Computed values

orthorhombic Lu3TaO7 (C222_1) by r2SCAN meta-GGA => minimum optical phonon frequency ω_min at the Γ point (imaginary modes negative) 65.81 cm^-1
inverse spinel ferroferric oxide, at 5 GPa by DFT (PBEsol) (remark: doubtful: the run may have ended in a false, metastable or unconverged electronic or spin state) => minimum optical phonon frequency ω_min at the Γ point (imaginary modes negative) 172.8 cm^-1